DFT results

[r2SCAN+U] KCuO2 (C2/m): net magnetic moment μ = 0.0 μB per atom
[DFT (r2SCAN)] Mg6Ti3C2O7 (P-3m1): ΔEf = -2.5 eV atom⁻¹